DFT results

- MgZnSe2 [P3m1], (11-20)-oriented surface, 8.3-Å-thick slab: DFT-PBEsol electron affinity 3.77 eV
- Pb3S2Se [Immm], (010) surface, 6.0 Å film: DFT-PBEsol electron affinity 3.05 eV